MgZnO2 (Pmc21) with Ce on 3.12% of the Mg sites (6.6×10²⁰ cm⁻³), ordered alloy, periodic array of neutral dopants, at the undoped r2SCAN lattice, no spin-orbit coupling | r2SCAN (remark: not checked against measurements) | Fermi level above the conduction band edge (undoped host with as many electrons in rigid bands) 0.752 eV | density of states at the Fermi level (undoped host with as many electrons in rigid bands) 1.6e+21 per eV per cm³
wurtzite CdSe (P63mc) with an Al-for-Cd substitution level of 2.78%, 4.9×10²⁰ per cm³, periodic impurity array (q = 0), undoped r2SCAN+rVV10 latt. params., w/o SOC | LAK on r2SCAN geometries (remark: not checked against measurements) | Fermi level above the conduction band edge 1.005 eV
In2O3 (Ia-3) with P on 6.25% of the In sites (1.9×10²¹ cm⁻³), periodic array of neutral dopants, site beside 6 O, at the undoped r2SCAN lattice, site symmetry 2, no spin-orbit coupling | TASK on r2SCAN geometries (remark: not checked against measurements; the host is distorted throughout the cell; the Fermi level is uncertain) | Fermi level above the conduction band edge 2.128 eV
AlAs (F-43m) at 6.25% Si occupancy of the Al site (1.4×10²¹ Si atoms per cm³), periodic neutral impurities, r2SCAN lattice of the undoped host, spin-orbit coupling neglected | r2SCAN (remark: not checked against measurements) | Fermi level above the conduction band edge (undoped host with as many electrons in rigid bands) 0.485 eV | density of states at the Fermi level (undoped host with as many electrons in rigid bands) 5.2e+21 per eV per cm³